First-principles data

compound; symmetry; case; measured; theory; result
Ba2AuScO4; P4/mmm; -; -; r²SCAN; "mass per unit volume 6.79 g/cc; energy relative to competing phases -41 meV/atom; atomisation energy per atom 5.62 eV/atom"
RbInTe2; I4/mcm; -; -; r2SCAN+rVV10; "mass per unit volume 5.27 g/cc; energy relative to competing phases -83 meV/atom; atomisation energy per atom 3.02 eV/atom"
tantalum heminitride; P4_2/mnm; -; "Ta2N (P63/mmc): cohesive energy = 7.98 eV per atom (atomization enthalpy at 298 K, thermochemical cycle); Ta2N (hexagonal): density = 15.86 g/cm³"; r²SCAN; "mass per unit volume 15.40 g/cc; energy relative to competing phases 157 meV/atom; atomisation energy per atom 7.78 eV/atom; total density of states (TDOS) at E_F 0.65 per eV per atom"
calcia; -; -; density = 3.346 g/cm³ (lime, single crystal, 298 K), cohesive energy = 1062.5 kJ/mol (298.15 K, enthalpy of atomisation at 298 K); r²SCAN; "mass per unit volume 3.39 g/cc; energy relative to competing phases -968 meV/atom; atomisation energy per atom 5.68 eV/atom"
KAu2Bi2; I4/mmm; no spin; -; r²SCAN; "mass per unit volume 9.59 g/cc; atomisation energy per atom 2.53 eV/atom; total density of states (TDOS) at E_F 0.371 per eV per atom"
Er2C2Te; C2/m; -; -; r2SCAN+rVV10; "mass per unit volume 8.51 g/cc; energy relative to competing phases -28 meV/atom; total density of states (TDOS) at E_F 0.34 per eV per atom"
Y4MgCdGe4; P4/mbm; -; -; r²SCAN; "mass per unit volume 5.81 g/cc; energy relative to competing phases -1 meV/atom; atomisation energy per atom 4.33 eV/atom; total density of states (TDOS) at E_F 0.28 per eV per atom"
In4SnTe7; Pmn2_1; -; -; r2SCAN+rVV10; "mass per unit volume 5.38 g/cc; energy relative to competing phases 37 meV/atom; atomisation energy per atom 2.97 eV/atom"
LiCoGa5; P4/mbm; -; -; r²SCAN; "mass per unit volume 6.69 g/cc; energy relative to competing phases 128 meV/atom; atomisation energy per atom 3.03 eV/atom; total density of states (TDOS) at E_F 0.10 per eV per atom"
CaPt5; P6/mmm; -; -; r²SCAN; "mass per unit volume 15.50 g/cc; energy relative to competing phases -27 meV/atom; atomisation energy per atom 5.67 eV/atom; total density of states (TDOS) at E_F 0.52 per eV per atom"
CuIn5Se4S4; P-42m; -; -; r²SCAN; "mass per unit volume 4.86 g/cc; energy relative to competing phases 24 meV/atom; atomisation energy per atom 3.37 eV/atom"
TaVC; P2/m; -; -; r²SCAN; "mass per unit volume 10.96 g/cc; energy relative to competing phases 34 meV/atom; atomisation energy per atom 7.35 eV/atom; total density of states (TDOS) at E_F 0.33 per eV per atom"
gurimite (barium orthovanadate); -; -; density = 5.14 g/cm³ (hexagonal, 298 K); r2SCAN+rVV10; "mass per unit volume 5.25 g/cc; energy relative to competing phases -151 meV/atom; atomisation energy per atom 6.22 eV/atom"
Zr2CuSi2; C2/m; -; -; r²SCAN; "mass per unit volume 6.14 g/cc; energy relative to competing phases 7 meV/atom; atomisation energy per atom 5.73 eV/atom; total density of states (TDOS) at E_F 0.43 per eV per atom"
In2SnSe; I-42d; -; -; r2SCAN+rVV10; "mass per unit volume 5.45 g/cc; energy relative to competing phases 54 meV/atom; atomisation energy per atom 3.15 eV/atom"
KInSb4; Pnma; -; -; r2SCAN+rVV10; "mass per unit volume 5.10 g/cc; energy relative to competing phases -6 meV/atom; atomisation energy per atom 2.75 eV/atom"
LaPr17Dy6O36; P1; -; -; r²SCAN; "mass per unit volume 6.63 g/cc; energy relative to competing phases 0 meV/atom"
Ca7Au3; Pbca; -; -; r²SCAN; "mass per unit volume 4.63 g/cc; energy relative to competing phases 0 meV/atom; atomisation energy per atom 3.08 eV/atom; total density of states (TDOS) at E_F 0.64 per eV per atom"
zinc-blende beryllium polonide; -; -; density = 7.3 g/cm³ (sphalerite); r²SCAN; "mass per unit volume 7.16 g/cc; energy relative to competing phases -115 meV/atom; atomisation energy per atom 3.11 eV/atom"
Nd3AgSiS7; P63; -; -; r2SCAN+rVV10; "mass per unit volume 5.02 g/cc; energy relative to competing phases -37 meV/atom"
TlNi3S3; R-3; -; -; r²SCAN; "mass per unit volume 6.04 g/cc; energy relative to competing phases 57 meV/atom; atomisation energy per atom 3.97 eV/atom; total density of states (TDOS) at E_F 0.62 per eV per atom"
AuAsTe; C2/m; -; -; r2SCAN+rVV10; "mass per unit volume 7.86 g/cc; energy relative to competing phases 158 meV/atom; atomisation energy per atom 3.02 eV/atom; total density of states (TDOS) at E_F 0.10 per eV per atom"
InV2O6; C2/m; -; -; r2SCAN+rVV10; "mass per unit volume 5.10 g/cc; atomisation energy per atom 5.70 eV/atom"
Y4Sb3Se; Cmmm; -; -; r2SCAN+rVV10; "mass per unit volume 5.90 g/cc; energy relative to competing phases 5 meV/atom; atomisation energy per atom 5.14 eV/atom; total density of states (TDOS) at E_F 0.23 per eV per atom"